r²SCAN + T-matrix gives an interstitial Mo atom in zinc-blende GaAs [#216] (zero net charge) (remark: not checked against measurements) a phonon-scattering resonance frequency f_res of 3.8 THz.
r²SCAN + T-matrix gives Se substituting for C in 4H-SiC [#186] (polytype: 4H, site: C (hexagonal), charge: +2 e) (remark: not checked against measurements; the defect's scattering is probably a little low; a weak resonance can come from the cell's size) a phonon-scattering resonance frequency f_res of 5.3 THz.
HSE06 (partly with r²SCAN force constants) + T-matrix gives Ir substituting for Al in wurtzite AlN (in the q = +2 charge state) (remark: not checked against measurements; the defect's scattering is probably a little low; a weak resonance can come from the cell's size; from a small supercell, whose images affect the defect strongly) a phonon-scattering resonance frequency f_res of 2.2 THz.
r²SCAN + T-matrix predicts that an interstitial Ni atom in C [#227] (zero net charge) (remark: not checked against measurements) has a phonon-scattering resonance frequency f_res of 3.0 THz.
HSE06 (partly with r²SCAN force constants) + T-matrix gives Cd on Ga's site in wurtzite GaN [P63mc] (charge -1) (remark: not checked against measurements; the defect's scattering is probably a little low; a weak resonance can come from the cell's size) a phonon-scattering resonance frequency f_res of 3.3 THz.
PBEsol (partly with r²SCAN force constants) + T-matrix predicts that Ta substituting for Si in beta-Si3N4 [#176] (in the q = +1 charge state) (remark: not checked against measurements; the defect's scattering is probably a little low; a weak resonance can come from the cell's size; this method makes the pure crystal's conductivity far too high) has a phonon-scattering resonance frequency f_res of 2.6 THz.
r²SCAN + T-matrix predicts that Sn on Si's site in zinc-blende GeSi [F-43m] (ordered model, neutral) (remark: not checked against measurements; the real, disordered material conducts heat much less well) has a phonon-scattering resonance frequency f_res of 2.2 THz.
HSE06 (partly with r²SCAN force constants) + T-matrix gives Sb on Al's site in alpha-Al2O3 [R-3c] (neutral) (remark: not checked against measurements) a phonon-scattering resonance frequency f_res of 3.9 THz.